Computed values

formula & space group & system & functional & remark & result \\
\hline
Sc$_{4}$PtPd$_{2}$Zn & R$\bar{3}$m, No. 166 & hafnium atom occupying a scandium lattice site (14-fold site), 1 in 16 & PBEsol & - & N(E) within ~0.4 eV of E$_{F}$ 0.760 states/eV per atom \\
Hf3CP & Cmcm & S substituting for C, 1 in 6 & r²SCAN & - & N(E) within ~0.4 eV of E$_{F}$ 0.319 states/eV per atom \\
LaRh$_{6}$Ge$_{3}$As & P$\bar{6}$m2, No. 187 & - & r2SCAN+rVV10+SOC & - & N(E) within ~0.4 eV of E$_{F}$ 0.376 states/eV per atom \\
CoNi7 & Fm-3m & Cu substituting for Ni (next to 12 Ni), 1 in 28 & LDA & - & N(E) within ~0.4 eV of E$_{F}$ 1.406 states/eV per atom; degree of spin polarisation around E$_{F}$ -63.62 %; total spin moment per cell 23.15 Bohr magnetons; largest local magnetic moment (spin contribution) 1.649 Bohr magnetons \\
ZrMo$_{2}$VS$_{8}$ & Imm2, No. 44 & - & r2SCAN+D3(BJ) & - & N(E) within ~0.4 eV of E$_{F}$ 0.184 states/eV per atom; degree of spin polarisation around E$_{F}$ 61.06 %; largest local magnetic moment (spin contribution) 1.002 Bohr magnetons \\
Co$_{21}$B$_{6}$Ge$_{2}$ & Fm$\bar{3}$m, No. 225 & - & PBEsol & - & N(E) within ~0.4 eV of E$_{F}$ 1.128 states/eV per atom; degree of spin polarisation around E$_{F}$ -35.22 %; largest local magnetic moment (spin contribution) 1.578 Bohr magnetons \\
Hf2Ni4ZnAl & P-3m1 & Fe substituting for Al, 1 in 4 & r²SCAN & - & N(E) within ~0.4 eV of E$_{F}$ 0.557 states/eV per atom; degree of spin polarisation around E$_{F}$ -0.27 %; total spin moment per cell 2.83 Bohr magnetons; largest local magnetic moment (spin contribution) 3.086 Bohr magnetons \\
L21 ScCu$_{2}$Ga & - & hafnium atom occupying a scandium lattice site, 1 in 8 & HSE06 & - & N(E) within ~0.4 eV of E$_{F}$ 0.229 states/eV per atom \\
RaPtBiO$_{6}$ & P312, No. 149 & neutral native oxygen interstitial, 27-atom cell & HSE06 & - & N(E) within ~0.4 eV of E$_{F}$ 0.441 states/eV per atom \\
SnNi3S2Se2 & C2 & - & HSE06 & - & N(E) within ~0.4 eV of E$_{F}$ 0.549 states/eV per atom \\
MgCu$_{2}$O$_{4}$ & Imma, No. 74 & neutral copper monovacancy (4-fold site), 28-atom cell & PBEsol & - & N(E) within ~0.4 eV of E$_{F}$ 0.689 states/eV per atom; degree of spin polarisation around E$_{F}$ -19.70 %; total spin moment per cell 2.193 Bohr magnetons; largest local magnetic moment (spin contribution) 0.403 Bohr magnetons \\
Ti$_{2}$InAl & P4/mmm, No. 123 & - & optPBE-vdW & - & N(E) within ~0.4 eV of E$_{F}$ 0.826 states/eV per atom \\
L12 NbRu$_{3}$ & - & zirconium atom occupying a ruthenium lattice site, 1 in 24 & rVV10 & - & N(E) within ~0.4 eV of E$_{F}$ 1.107 states/eV per atom \\
ZrTi$_{2}$N$_{3}$ & P$\bar{3}$m1, No. 164 & neutral zirconium monovacancy, 48-atom cell & HSE06 & - & N(E) within ~0.4 eV of E$_{F}$ 0.296 states/eV per atom \\
Ti2Zr2MoC5 & R3m & neutral Ti-on-Zr antisite (site 1 of 2), 40-atom cell & r²SCAN & - & N(E) within ~0.4 eV of E$_{F}$ 0.234 states/eV per atom \\
PdCuIn$_{4}$ & I422, No. 97 & neutral palladium monovacancy, 24-atom cell & AM05 & doubtful & N(E) within ~0.4 eV of E$_{F}$ 0.391 states/eV per atom \\
Hf$_{2}$ZrNbS$_{8}$ & P3m1, No. 156 & arsenic atom occupying a sulfur lattice site (site 1 of 8), 1 in 24 & rVV10 & - & N(E) within ~0.4 eV of E$_{F}$ 0.324 states/eV per atom \\
La$_{3}$Cu$_{4}$Al$_{4}$ & I$\bar{4}$2m, No. 121 & cobalt atom occupying a copper lattice site, 1 in 12 & r²SCAN & - & N(E) within ~0.4 eV of E$_{F}$ 0.581 states/eV per atom \\
LaRh$_{2}$Zn$_{5}$ & Immm, No. 71 & silver atom occupying a zinc lattice site (9-fold site), 1 in 20 & PBEsol & - & N(E) within ~0.4 eV of E$_{F}$ 0.459 states/eV per atom \\
ZrPd14In & P4/mmm & neutral In-on-Pd antisite (site 3 of 5), 32-atom cell & HSE06 & - & N(E) within ~0.4 eV of E$_{F}$ 0.521 states/eV per atom \\
La$_{3}$Pt$_{4}$Ga$_{4}$ & C2/m, No. 12 & - & HISS & - & N(E) within ~0.4 eV of E$_{F}$ 0.382 states/eV per atom \\
AuAg$_{2}$Sn & I$\bar{4}$m2, No. 119 & cadmium atom occupying a gold lattice site, 1 in 8 & r²SCAN & - & N(E) within ~0.4 eV of E$_{F}$ 0.290 states/eV per atom \\
SrFe2P4 & I4/mmm & - & HSE03 & - & N(E) within ~0.4 eV of E$_{F}$ 0.417 states/eV per atom \\
HfTa$_{7}$C$_{8}$ & P2/m, No. 10 & neutral hafnium on the tantalum site (site 1 of 5), 32-atom cell & PBEsol & - & N(E) within ~0.4 eV of E$_{F}$ 0.292 states/eV per atom \\